Computed values

## ZrNb2C3 (#194)
isotropic Eliashberg theory in r²SCAN results
isotropic Migdal–Eliashberg critical temperature: 5.3 K

## Cu3Si (#194)
isotropic Eliashberg theory in r²SCAN results
isotropic Migdal–Eliashberg critical temperature: 0.0 K

## CaAl3 (#166)
isotropic Eliashberg theory in PBEsol results
isotropic Migdal–Eliashberg critical temperature: 1.0 K

## La4S2Br3 (#164)
isotropic Eliashberg theory in r²SCAN results
isotropic Migdal–Eliashberg critical temperature: 1.1 K

## TiMo4N3 (#11)
isotropic Eliashberg theory in PBEsol results
isotropic Migdal–Eliashberg critical temperature: 9.6 K

## Y2Mg3Ru (P4/mmm), spin-orbit: if heavy
isotropic Eliashberg theory in r²SCAN results
isotropic Migdal–Eliashberg critical temperature: 0.0 K

## La2AuGe3 (#187), spin-orbit: if heavy
Eliashberg theory (on r²SCAN's linear response, with PBEsol's spin-orbit correction) results
isotropic Migdal–Eliashberg critical temperature: 4.4 K
anisotropic Migdal–Eliashberg critical temperature Tc (r²SCAN, SOC-corrected where applicable): 5.0 K
electron-phonon interaction constant λ: 0.83
r2SCAN logarithmically averaged phonon energy ħω_log, with the spin-orbit coupling correction if any: 9.8 meV
Sommerfeld coefficient γ (r2SCAN, SOC-corrected where applicable): 10.73 mJ/(mol K²)
clean-limit London penetration depth (r2SCAN, with any spin-orbit correction): 75 nm

## Pr6OsTe2 (#189)
isotropic Eliashberg theory in r²SCAN results
isotropic Migdal–Eliashberg critical temperature: 2.0 K

## Y2AgSi3 (#187), spin-orbit: if heavy
isotropic Eliashberg theory in r²SCAN results
isotropic Migdal–Eliashberg critical temperature: 2.0 K

## Mg6B2N (#187), spin-orbit: if heavy
isotropic Eliashberg theory in r²SCAN results
isotropic Migdal–Eliashberg critical temperature: 5.5 K

## Ni3ZnN (#63)
isotropic Eliashberg theory in r²SCAN results
isotropic Migdal–Eliashberg critical temperature: 0.0 K
measured: Ni3ZnN (perovskite, Pm-3m): superconducting temperature = 3 K (approximate)

## PdH (#160), spin-orbit: if heavy
isotropic Eliashberg theory in r²SCAN results
isotropic Migdal–Eliashberg critical temperature: 1.8 K
measured: PdH (Fm-3m): superconducting temperature = 9 K (approximate, H/Pd about 1)